Calculated properties

Formula & Space group & Case & Theory & Remark & Lowest zone-centre optic mode frequency (negative when imaginary) [cm⁻¹] \\
\hline
L12 TaIr$_{3}$ & - & - & SevenNet-0 (machine-learned potential) & - & 67.20 \\
Au$_{3}$Cd & Pm$\bar{3}$m & at 12 GPa & vdW-DF-C09 & - & 101.2 \\
WMo3S8 & P-6m2 & - & GFN1-xTB (tight binding) & doubtful: it relaxed to a cell whose proportions differ from the given one's by over 8% & 13.81 \\
CsBiO$_{2}$ & C2/c & on the lattice of RbBiO2 & AM05 & - & 54.48 \\